DFT results

We ran r²SCAN+rVV10 on an O atom (bonded to C and Ti) of intact adsorbed Ti(OiPr)4 on bare α-Al2O3 (0001) substrate (adsorption density 0.73 nm⁻²) and found that its bond length O-C is 1.42 Å, its bond length O-Ti is 1.81 Å and its height above the adsorbate-free surface's top heavy atom is 3.5 Å.
When an O atom (in C5CrO5; bonded to C; one of 3 alike) of reacted Cr(CO)6 (split into C5CrO5 (on Ru) and CO (on Ru)) on O-precovered Ru(0001) (0.25 ML, hcp sites, 2×2) (adsorption density 0.99 nm⁻²) is calculated with r²SCAN+rVV10 (remark: other products may be lower), the bond length O-C is 1.14 Å and the height above the adsorbate-free surface's top heavy atom is 2.9 Å.
We ran r²SCAN+rVV10 on an O atom (in CHO2; bonded to C, and to Rh of the surface) of reacted HCOOH (split into CHO2 (on Rh) and H (on Rh)) on bare Rh(111) (coverage 1.01 per nm²) (remark: other products may be lower) and found that its bond length O-C is 1.25 Å, its bond length O-Rh (to the surface) is 2.13 Å and its height above the adsorbate-free surface's top heavy atom is 2.1 Å.
We ran r²SCAN+rVV10 on an O atom (in a molecule with no bond to the surface; bonded to C; accepting 2 H bonds from O) of intact adsorbed acetic acid on amorphous SiO2 surface at a coverage of 4.1 OH per nm² (adsorption density 0.69 nm⁻²) (remark: one small patch, and a learned potential made the glass; the surface is metastable, as it has a lower form) and found that its bond length O-C is 1.23 Å, its shortest hydrogen-bond length from H to its acceptor (accepted from O) is 1.74 Å and its height above the adsorbate-free surface's top heavy atom is -0.3 Å.